DFT results

CoRu2Ni (P3m1) / DFT (LDA) (remark: doubtful: it includes the strain energy of another functional's geometry) / E_f: 0.1 eV per atom
Hf3Nb3Al2C4 (P3m1), at 6 gigapascals / DFT-r2SCAN / relative volume variation: -2.973 %
γ-indium monoselenide (R3m) / DFT-HSE06 / calculated band gap E_g: 1.0 eV [measured: band gap = 1.29 eV (γ)]
Al2PCl (Pmn21) / PBE+D3 / calculated minimum direct band gap: 1.708 eV
ordered Ba0.5Ca0.5TiO3 (P4/mmm), at 3 gigapascals / DFT-PBE / lattice parameter a: 5.577 angstrom / unit-cell edge length c: 3.927 angstrom / density: 5.018 g/cc / mean nearest-neighbor separation: 2.128 angstrom / mean Ti-site bond distance (CN = 6): 1.970 angstrom
silica (I41/amd) / DFT (LDA) (remark: doubtful: it includes the strain energy of another functional's geometry) / E_f: -3.1 eV per atom [measured: SiO2 (alpha quartz, P3121): formation enthalpy = -910.94 kJ/mol, or -3.1471 eV/atom]
ordered In0.25Ga0.75Te0.5Se0.5 (P3m1) / SevenNet-0+D3(BJ) (machine-learned potential) / Hill shear modulus: 10.22 GPa / Young's modulus E in the Hill approximation: 26.99 GPa / single-crystal elastic constant C11: 55.19 GPa / single-crystal elastic constant C12: 24.94 GPa / single-crystal elastic constant C13: 11.19 GPa / single-crystal elastic constant C33: 33.53 GPa
PdPt2Ni (Pmmm), [010] axis strained uniaxially by -3.6% / DFT-PBE / V/N: 14 Å³/atom
Hf2Zr3N5 (C2/m) / PET-OMat-S (machine-learned potential) / bulk elastic modulus: 242 GPa
ZnMnO3 (I4/mcm) / DFT-HSE06 / magnetic moment: 0.0 Bohr magnetons per atom
Hf2TiCN2 (P3m1), -0.5% biaxial strain parallel to (11-20) / SevenNet-l3i5 (machine-learned potential) / V/N: 11 Å³/atom
Ga3PBiSb (P3m1) / PET-OMAD-S (machine-learned potential) / E_f: -0.1 eV per atom
ordered In0.125Al0.875P0.625As0.375 (Cm) / DFT-PBE / V/N: 22 Å³/atom
B1 silver chloride, +0.8% biaxial strain parallel to (111) / B3LYP / calculated band gap E_g: 2.7 eV [measured: unstrained AgCl (rock-salt, Fm-3m): band gap = 3.2 eV (300 K, indirect)]
SnGe2O6 (C2), C2 order with 67% unlike pairs / DFT-r2SCAN / V/N: 15 Å³/atom
Ga4SeS3, sheet, -1.6% uniaxial strain in its plane, at right angles to a shortest lattice vector / DFT (LDA) (remark: doubtful) / E_vac − E_VBM: 6.4 eV